ωB97M-V/SMD//B3LYP-D4 predicts that rupture of the Si–O linkage of Si(OSiH3)(OH)2-OH (a molecular model of SiO2) on attack by HF together with H3PO4 in water (3 further explicit waters, etchant at 1 mol/L, its parts already together, associative path) (remark: this method missed its lab check; the change with temperature is unreliable) has a maximum Gibbs energy rise from the reactants or any minimum to a later transition state at 80 °C of 69.2 kJ/mol, a log10 of the per-bond transition state theory rate in s⁻¹ at 80 °C with 1 M preformed etchant complex of 2.6, a maximum Gibbs energy rise from the reactants or any minimum to a later transition state at 160 °C of 87.8 kJ/mol and a log10 of the per-bond transition state theory rate in s⁻¹ at 160 °C with 1 M preformed etchant complex of 2.4.
HSE06 on r²SCAN geometries gives an O atom (bonded to 1 Ga and 2 Zn; 3.48 Å from the defect) at an O vacancy (charge 0; the missing O was bonded to 2 Ga and 2 Zn; nearest metals Ga at 1.5 Å, Zn at 1.6 Å, Zn at 2.3 Å, Ga at 2.7 Å and Ga at 3.5 Å) in amorphous 1:3:6 indium-gallium-zinc oxide (remark: such values missed their lab check; a learned potential made the glass; the sign means little, as η is near 1) an electric quadrupole coupling constant C_Q of the O-17 nucleus of 4.56 MHz.
r²SCAN-D4/SMD//B3LYP-D4 with no outer waters and a literature proton hydration energy gives the formation of neutral [Cd(C2H6O7P2)(H2O)4] and H⁺ from the [Cd(C2H7O7P2)(H2O)4]⁺ cation in water (ligand, in any protonation state: 1-hydroxyethane-1,1-diphosphonate) (remark: the same calculation in ωB97M-V/SMD missed its lab check; the method's mean absolute error on like measurements is 4.0 log units) a pK_a at 25 °C of -3.7.
RPBE//r²SCAN+rVV10 gives the etch step (*O)3Si(NH2) + HCl(g) → (*O)2SiCl(NH2) + *OH (HCl breaking the Si-O back bond) on α-cristobalite SiO2(101) with 4.9 NH2 per nm² (1.63 nm² cell) (remark: r2SCAN+rVV10 missed its lab check on barriers; a higher saddle may lie on the way; a proton is already shared or passed in the adsorbed state; the surface is metastable, as it has a lower form) an activation barrier relative to the adsorbed reactants of 1.92 eV.
DD-r²SCAN + one-dimensional multiphonon theory with HSE06 coupling predicts that the Tc_Ti defect in rutile titanium dioxide (net spin 2 μB at charge +1 and 3 μB at charge 0) (remark: depends on the cell's size; from an extrapolated curve; other routes probably dominate; such values missed their lab check badly, and real capture can be far faster) has a σ_n (direct multiphonon, 300 K, q = +1) of 3.7e-21 cm².
RPBE//r²SCAN+rVV10 predicts that the reaction 1/2 Br2(g) → Br(surface) on Br-covered Si(111) at 5.2 Br atoms/nm², starting from the clean (2×2) reconstruction with adatoms and rest atoms (1.53 nm² cell) (remark: r2SCAN+rVV10 missed its lab check on metals; a rebuilt layer, which a real surface needn't reach) has an average ΔE of reaction over the coverage range from zero to the present coverage of -1.88 eV and a mean ΔE_rxn from 3.9 nm⁻² up to this coverage of -1.53 eV.
rev-vdW-DF2 on r²SCAN+rVV10 geometries gives one He atom in CaMgSi2O6 in non-crystalline form (remark: not checked against measurements; a learned potential made the glass; in some cells what the saddle joins is unconfirmed, or the barrier is only a lower bound for its path) a median permeation activation energy E_P (5 cells, maximum along the most favorable pathway through the glass, measured from the free gas) of 0.88 eV and a median diffusion barrier over 5 cells (highest point on the lowest-barrier path through the glass, relative to the lowest-energy site) of 0.85 eV.
rev-vdW-DF2 gives HI adsorbed on Mo(110) precovered with 1.1 PhMe per nm² (1.75 nm² cell) a shortest I–Mo bond length between adsorbate and surface of 2.81 angstrom and an I–H bond distance in the adsorbate of 1.78 angstrom.
r²SCAN on r²SCAN+rVV10 geometries predicts that an isolated slab with 6 metal-atom layers built from bulk P21/c ZrO2 in the (-111) orientation (with 2 H2O taken up on each face, doped with 2 La for Zr and 1 O vacancy per 44 Å² cell, dopants in the second cation layer) (remark: the same calculation in r2SCAN+rVV10 missed its lab check) has a segregation energy E_seg relative to the centre of the film (negative if favourable) of -0.195 eV per La.
HSE06 gives Ga on As's site near the interface of Al2O3 on cation-terminated In0.5Ga0.5As(001) (7.9 Å into the In0.5Ga0.5As from interface 2, the lower cation-terminated (001) face of In0.5Ga0.5As against Al2O3, at a site bonded to 2 Ga + 2 In) (remark: one site in one model; this method missed its lab check) an effective correlation energy U_eff at charge state 0 of 0.48 eV and an effective correlation energy U_eff at charge state -1 of 0.34 eV.
RPBE//r²SCAN+rVV10 predicts that a neutral Te atom on Si's site in clean Si(001)-2×1 with its outermost two layers replaced by Ge (2.36 nm² cell) (remark: r2SCAN+rVV10 missed its lab check; includes a rearrangement of the surface; may include the trapping of the dopant's carrier) has a segregation energy from the ninth to the third atomic layer (under a dimer row), negative if favourable of -1.35 eV.
r²SCAN+rVV10 predicts that one adsorbed Mn atom on an Cu(110) substrate has a d_min(adatom–Cu) at the lowest-energy adsorption site of 2.49 angstrom, a z_ad − z_top(clean) at the lowest-energy site of 1.29 angstrom, a Bader charge at the lowest-energy site of 0.58 e and an absolute Hirshfeld spin moment of the adatom at its most stable site of 4.69 μB.
PBEsol gives the band of the Ge-S stretch of SH bonded to Ge (one mode per cell) at the reacting site after the step S-H* + MoO2Cl2 → S-MoO2Cl* + HCl on SH/H-terminated Ge(100)-(2×1) (one of each per dimer, all SH on the same side of the dimer row) (1.3 nm² cell) (remark: the product may have lower forms) a harmonic vibrational frequency of 373 cm^-1.
rev-vdW-DF2 gives the CO/TaC(100) adsorption system with a bare substrate (coverage 0.78 per nm², intact) (remark: the same calculation in r2SCAN+rVV10 missed its lab check) an adsorption energy E_ads (negative = exothermic) of -1.19 eV.
LAK on r²SCAN geometries gives an In atom (bonded to 5 O; to 6 O without the defect; 2.35 Å from the defect) at an O vacancy (charge +2; the missing O was bonded to 4 In; nearest metals In at 2.3 Å, In at 2.4 Å, In at 2.5 Å, In at 2.8 Å and Zn at 3.4 Å) in amorphous In-Zn oxide (In:Zn = 2:1) (remark: such values missed their lab check, which had only other elements; a learned potential made the glass) a ¹¹⁵In quadrupolar coupling constant C_Q of -202 MHz.
r²SCAN+rVV10//rev-vdW-DF2 predicts that the reaction Ru(CH3C(O)CHC(CH2)O)(acac)* → Ru(acac)* + CH3C(O)CHC(CH2)O* on Al/Ru-terminated RuAl(110) (acac: acetylacetonate) (remark: the same calculation in rev-vdW-DF2 missed its lab check; DFT didn't follow the whole path; the slab's lower magnetic state isn't used) has an intrinsic activation energy of the surface step, from the adsorbed reactant of 1.46 eV.
B3LYP-D4/C-PCM gives the first transition state in the aqueous cleavage of the Sn-O bond of Sn(CH3)(OH)2-OSn(OH)2CH3 (a cluster model of a tin-oxo resist) by H3PO4 (3 further explicit waters, etchant at 1 mol/L, a path on which the metal first binds the new group; at this point: Sn-O forms) an interatomic distance r(Sn-O) for the bond to the departing group of 2.139 angstrom, a magnitude of the unstable-mode frequency of 35 cm^-1, a r(Sn–O, forming) of 3.040 angstrom and an angle between the forming bond and the leaving-group bond of 58 °.
r²SCAN on HSE06 geometries predicts that Ca on Ga's site next to Sn on Ga's site in wurtzite GaN (P63mc) (charge +1, spin 1/2, about C1 symmetry, nucleus: Ga with 4 N at 1.93 to 1.95 Å, 4.65 Å from the atom with the most spin) has a net unpaired spin inside the atomic Voronoi polyhedron of 0.003 electrons.
PBEsol on HSE06 geometries gives Ba_Hf–Nb_Hf in monoclinic hafnium oxide (#14) (charge -2, spin 1/2, about C1 symmetry, nucleus: Hf with 7 O at 2.05 to 2.23 Å, 3.37 Å from the atom with the most spin) a net unpaired spin inside the atomic Voronoi polyhedron of 0.008 electrons.
optB88-vdW//rev-vdW-DF2 predicts that the reaction Cu(P(CH3)3)(acac)* → Cu(CH3C(O)CHC(CH2)O)(P(CH3)3)* + H* on Al-terminated θ-CuAl2(001) precovered with 16.4 H per nm² (1.83 nm² cell, acac: acetylacetonate) (remark: the same calculation in rev-vdW-DF2 missed its lab check on clean surfaces' barriers; the surface itself rearranges; the layer rearranges into a higher form than its reference, and a lower one may exist; may include a further rebuilding of the surface; a lower path, on which other bonds change too, may exist) has an apparent activation energy relative to the gas-phase reactant of 0.01 eV.
r²SCAN+rVV10//rev-vdW-DF2 predicts that the reaction Hf(NH2)Cp2Cl2* → HfCp2Cl2* + NH2* on Hf/N-terminated HfN(100) (remark: the same calculation in rev-vdW-DF2 missed its lab check; an adsorbate's ring lies on the surface, and has nearly left its metal) has an intrinsic activation energy of the surface step, from the adsorbed reactant of 1.62 eV.
HSE06 gives Ga_In–Ga_In in bixbyite indium oxide (charge +1, spin 1/2, on the In site with 6 O at a mean 2.18 Å and the In site with 6 O at a mean 2.19 Å, about C1 symmetry, nucleus: In with 6 O at 2.13 to 2.21 Å, 2.19 Å from the atom with the most spin) (remark: the isotropic part lacks core polarization) an A(¹¹⁵In) principal value (smallest in magnitude) of -110 MHz, an A(¹¹⁵In) principal value (second largest in magnitude) of -112 MHz and a largest-magnitude principal value of the ¹¹⁵In hyperfine tensor of -120 MHz.
B3LYP-D4/C-PCM gives the third intermediate in the aqueous cleavage of the Si-N bond of SiF3-NHSiH3 (a cluster model of silicon nitride) by F⁻ (2 further explicit waters, etchant at 1 mol/L, associative path; at this point: adduct) an interatomic distance r(Si-N) for the bond to the departing group of 1.996 angstrom, an internuclear separation R(Si–O) of the new bond of 1.751 angstrom and an angle subtended at the central atom by the added group and the leaving group of 89 °.
DD-PBE0 on HSE06 geometries gives the Os_Ga defect in IGZO (#10) (Ga and Zn ordered in rows, charge 0, spin 3/2, about Cs symmetry, nucleus: Zn with 4 O at 1.96 to 2.01 Å, 3.54 Å from the atom with the most spin, mean of 2 alike) a net unpaired spin inside the atomic Voronoi polyhedron of 0.008 electrons.